Within RPBE on r²SCAN+rVV10 geometries, Al adatom on free-standing O-doped 1H-MoTe₂ monolayer (one upper-face Te replaced by O) (remark: not checked against measurements) is found to have a through-sheet diffusion barrier from above, starting at the landing site of 2.27 eV and a ΔE‡ for upward passage through the sheet, relative to the landing site on the lower face of 1.45 eV.